Simulation summary

We ran DFT (LDA) on orthorhombic Sn3 Y1 [Cmcm, No. 63] (P = 2 GPa) and found that its volume is 24.3 Å3/atom.

We ran PBE+U on DyEu2Fe6Sn5 [Immm] and found that its lattice constant a is 4.415 angstrom, its b-axis lattice constant is 10.20 angstrom and its c lattice constant is 12.66 angstrom.

We ran SOGGA on orthorhombic Co1 Fe1 Mn2 [Imm2, No. 44] and found that its net magnetic moment μ is 1.65 μ_B/atom.

When InAl3P4 [Amm2] (+2% biaxial strain in the (100) plane) is calculated with GLLB-SC, the calculated direct gap E_g,dir is 2.349 eV.

We ran DFT (LDA) on cubic Al1 Y1 Zn2 [Fm-3m, No. 225] and found that its wavenumber of the lowest-lying optical phonon at the Brillouin zone centre (negative if imaginary) is 125.9 cm-1.

We ran DFT-PBEsol on rhombohedral Ca1 F6 Mn1 [R-3, No. 148] (remark: doubtful: two programs disagree under PBEsol) and found that its Poisson's ratio ν_H in the Hill approximation is 0.045.

When tetragonal Pt3 Re1 Si4 Y2 [P-4m2, No. 115] is calculated with r2SCAN+SOC, the volume is 17.1 Å3/atom.

We ran optB88-vdW on cubic Li1 Pb1 Rh1 Ti1 [F-43m, No. 216] and found that its bulk elastic modulus is 111 GPa.

We ran r2SCAN+rVV10 on tetragonal Mg1 O4 Sn3 [I4mm, No. 107] and found that its calculated direct gap E_g,dir is 1.865 eV.

We ran DFT-PBEsol on Mg2CdHg2Te5 [C2221] and found that its average electron effective mass is 0.06 mₑ.

We ran DFT-PBEsol on tetragonal Cu2 Ga2 O5 Se2 Sr3 [I4/mmm, No. 139] and found that its volume is 14.7 Å3/atom.

We ran PET-OMat-S (machine-learned potential) on Ti2NbSn [P42/mmc] and found that its ω_max(Γ) of the simulation cell is 286.4 cm-1.

When trigonal Al1 Ga2 In3 P3 Sb3 [P31m, No. 157] (67% unlike-species pairs, P31m ordering) is calculated with DFT-PBEsol, the volume is 27.0 Å3/atom.

When CoPt3Ni4 [Imm2] (+2% biaxial strain in the (100) plane) is calculated with EAM (force field), the volume is 12.2 Å3/atom.

We ran SOGGA on NiAu8In5 [Amm2] and found that its formation enthalpy is -0.10 eV per atom.

When tetragonal Ba1 Cl4 Sn1 [P4/mmm, No. 123] is calculated with DFT-r2SCAN, the average electron effective mass is 0.46 mₑ.